monoclinic (P21/c) ZrO2 with Al on 12.5% of the cation sites and Ta on 12.5% of the cation sites, stress-free, one quasi-random Zr24Al4Ta4O64 cell by HSE06 (remark: not checked against measurements) -> shortest edge of the pseudocubic cell 5.080 Å, middle edge of the pseudocubic cell 5.087 Å, longest edge of the pseudocubic cell 5.311 Å
SiO2(101) (α-cristobalite) with a surface hydroxyl density of 4.9 nm⁻² in the form of single silanols, etch step (*O)3Si(OH) + HF(g) + HF(g) → (*O)2SiF(OH) + *OH + HF(g) (HF breaking the Si-O back bond, with a second HF as the proton's relay), 1.63 nm² surface cell by RPBE//r²SCAN+rVV10 (remark: not checked against measurements; a better way to the gas may need less) -> desorption energy of the gaseous product 0.30 eV
a free-standing (110) film of 8 cation layers cut from monoclinic (P21/c) HfO2, in-plane lattice relaxed, with areas as cut, bare by one-shot HSE06 on r²SCAN+rVV10 orbitals and geometries (remark: not checked against measurements) -> surface energy (mean of both faces) 1.48 J/m², energy relative to the bulk monoclinic (P21/c) phase 436.8 meV per cation
crystalline SiGe (F-43m) containing 6.25 Bi_Si impurities per hundred Si sites (1.5×10²¹ cm⁻³), ordered alloy, neutral dopants in a periodic supercell, undoped r2SCAN lattice parameters, without SOC by TASK on r²SCAN geometries (remark: not checked against measurements; the sampled k-points may miss some valleys) -> Fermi level above the conduction band edge (undoped host with as many electrons in jellium) 0.376 eV
4H-SiC(0001):H (1 H per top Si), etch step (*C)3SiH + CF3(g) → (*C)3Si• + CHF3(g) (CF3• taking H), 0.98 nm² surface cell by r²SCAN+rVV10 (remark: on the hexagonally stacked one of this polytype's two terraces) -> zero-point correction to the activation barrier (from the adsorbed state) -0.09 eV, zero-point correction to the transition-state energy (relative to the separated reactants) -0.08 eV, zero-point correction to the adsorption energy before reaction 0.01 eV, zero-point correction to the reaction energy (from the separated reactants to the separated products) 0.11 eV
p(2×2)-O/Ir(111) (0.25 ML, fcc hollow), Cl atom (in Cl5W; bonded to W, and to Ir of the surface; one of 2 alike) of reacted WCl6 (split into Cl5W (on Ir and O) and Cl (on Ir)), at a coverage of 0.98/nm² by r²SCAN ΔSCF on r²SCAN+rVV10 geometries (remark: not checked against measurements; other products may be lower) -> core-level Cl 2p3/2 binding-energy shift (relative to Cl bonded to W in gaseous WCl6, after adding the adsorbate-free surface's work function) -1.79 eV, initial-state part of the Cl 2p3/2 shift (relative to Cl bonded to W in gaseous WCl6, after adding the adsorbate-free surface's work function) 0.39 eV, final-state (screening) part of the Cl 2p3/2 shift (relative to Cl bonded to W in gaseous WCl6, after adding the adsorbate-free surface's work function) -2.18 eV
N on O's site in amorphous In-Ga oxide (In:Ga = 1:2), at an O site originally bonded to Ga at 1.79 Å, Ga at 1.83 Å by HSE06 (relaxed in HSE06) (remark: a learned potential made the glass; not checked against measurements, and a related check on crystals missed; one site in one model) -> reaction energy of filling the O vacancy (negative if favourable) (from ½N2, charge 0 when empty and -1 when filled, Fermi level at the conduction band minimum) 0.74 eV, reaction energy of filling the O vacancy (negative if favourable) (from ½N2, charge +2 when empty and -1 when filled, Fermi level at the conduction band minimum) -1.76 eV
wurtzite-structure GaN containing 16.7 at.% zinc and 16.7 at.% germanium relative to total cations, cell and ions relaxed to zero stress, single Ga32Zn8Ge8N48 SQS cell by HSE06 (remark: this method missed its lab check) -> theoretical band gap (counting any defect levels) 2.18 eV